A N-on-O substitution (NO) in ZnGaInO4 (space group No. 10) (Ga/Zn row ordering, q = 0, point group Cs) was studied in r2SCAN meta-GGA, where its mean N–Ga distance (defect N to 2 Ga neighbours) equals 1.916 Å and its total spin moment m_spin equals 1 μ_B.
the gas-phase dissociative ionization e⁻ + Hf(OMe)4(CO) → Hf(OMe)3(CO)⁺ + OCH3 + 2 e⁻ was studied in r²SCAN-D4//ωB97X-D3(BJ) (remark: not checked against measurements), where its thermodynamic threshold (T = 0 K) equals 9.78 eV.
Within DFT (PBEsol), Si_Al at the Σ5 (310)[001] STGB of CsCl-type RhAl (solute coverage of one atom per 0.84 nm²) (remark: not checked against measurements) is found to have an energy change on moving the solute from a substitutional site in bulk RhAl to the most stable segregation site of -0.49 eV.
the gas-phase reaction ZrCl3(acac) → ZrCl3 + acac (acac: acetylacetonato) was studied in CCSD(T)//PBE0-D3(BJ) (remark: not checked against measurements), where its BDE at 298 K equals 499.6 kJ/mol.
Within HSE06 on r²SCAN geometries, an O atom (bonded to 2 In and 1 Zn; 2.78 Å from the defect) at interstitial H (charge -1; as H on metal; nearest metals Zn at 1.8 Å, In at 1.9 Å, Zn at 2.5 Å, In at 2.7 Å and Ga at 3.3 Å) in amorphous oxide with a metal composition of In:Ga:Zn = 3:1:2 (remark: such values missed their lab check; a learned potential made the glass; usually not the lowest form at this charge; includes a lasting rearrangement of the glass) is found to have a NQCC C_Q for ¹⁷O of 4.53 MHz.
the electron-induced dipolar dissociation of gaseous VOF into O⁻ and VF⁺ was studied in B2GP-PLYP-D3(BJ)//ωB97X-D3(BJ) (remark: not checked against measurements), where its thermodynamic threshold (T = 0 K) equals 12.55 eV.
Within transition-state theory on RPBE-D3(0) on r²SCAN+rVV10 geometries, one CH4 molecule on free-standing monolayer h-BN with a triangular nine-atom hole (six B and three N) whose 9 rim atoms each carry one H (remark: not checked against measurements; rough, by a factor of ten or more; no tunnelling) is found to have a base-10 logarithm of the membrane-crossing rate per opening in s⁻¹ from the gas phase at 1 bar and 25 °C of 5.5 and a base-10 logarithm of the membrane-crossing rate per opening in s⁻¹ from the gas phase at 1 bar and 400 °C of 6.3.
The reaction [C2H5O]* + MoO2Cl2 → Cl* + [C2H5O]MoO2Cl at a full inhibitor layer of ethanol (bound by EtOH + OH* → C2H5O* + H2O; 5.9 per nm²) on amorphous HfO2 film surface with an areal OH density of 6.7/nm² (1.19 nm² periodic slab, gas held at 10 Pa) was studied in transition-state theory on rev-vdW-DF2//r²SCAN+rVV10 (remark: not checked against measurements; from a constrained structure, not a true saddle; in the adsorbed product the ligand only bridges to the surface; one patch of a glass that a learned potential made; the constraint may raise the top; with estimated vibrations), where its base-10 logarithm of the reverse rate coefficient in s⁻¹ at 400 °C equals 11.9.